| Formula | Space group | Theory | Result |
|---|---|---|---|
| IrNi4Zr | F-43m | r²SCAN | magnetization 0.26 T; degree of spin polarisation at the Fermi energy -33 % |
| alpha-O8Pb3V2 | - | r²SCAN | stiffness coefficient c46 -2.4 GPa |
| La3Y3Au4 | Amm2 | r²SCAN | bulk resistivity times mean free path along the axis where the product is largest 41.9 ×10⁻¹⁶ Ω m²; spin polarization of the current -6 % |
| SrMg2Au4Al | R-3m | r²SCAN | compression modulus 68 GPa |